## Ti8Al3 in C2/m, neutral Ti vacancy (site 1 of 4), 33-atom cell, Al-rich
r2SCAN meta-GGA results
ΔEf: 1.9 eV

## ordered Sr0.75Ca0.25Ag in #123, neutral strontium vacancy (site 2 of 3), 32-atom simulation cell, with respect to the elemental phases
DFT (PBEsol) results
ΔEf: 1.5 eV

## Ag1 Al1 Cr4 S8 in #216, neutral chromium vacancy, 28-atom simulation cell, with respect to the elemental phases
r2SCAN meta-GGA results
remark: not the ground state
ΔEf: 4.8 eV

## Cr1 Cu7 in #225, neutral chromium-on-copper antisite defect (next to 12 Cu), in the copper-rich limit, using a cell of 32 atoms
r²SCAN+rVV10 results
ΔEf: -0.1 eV

## Hf4 Mo1 Pd3 in #123, neutral hafnium-on-molybdenum antisite defect, 32-atom simulation cell, with respect to the elemental phases
PET-MAD-S 1.6 (machine-learned potential) results
ΔEf: 0.8 eV

## Ca1 Ir2 Zn4 in #139, neutral calcium vacancy, 28-atom simulation cell, with respect to the elemental phases
HSE06 hybrid DFT results
remark: doubtful: it includes the strain energy of another functional's geometry
ΔEf: 0.4 eV

## In1 Ir7 in #225, neutral iridium-on-indium antisite defect, in the indium-rich limit, using a cell of 32 atoms
PET-MAD-S 1.6 (machine-learned potential) results
ΔEf: -0.4 eV

## FrMnF3 in Pm-3m, neutral Fr vacancy, 30-atom cell, from the pure elements
r2SCAN meta-GGA results
remark: doubtful
ΔEf: 4.4 eV